Simulation summary

HSE03 run on hexagonal gadolinium oxysulfide(11-20) surface (space group P-3m1, No. 164), film 5.7 angstroms in thickness finished: ionization energy = 4.50 eV